First-principles data

| Crystal | Symmetry | Case | Theory | Formation energy [eV] |
|---|---|---|---|---|
| GeSi3 | P3m1, trigonal | neutral germanium monovacancy (VGe) (site 4 of 4), 48-atom host supercell, Si-rich regime | DFT-PBEsol | 3.19 |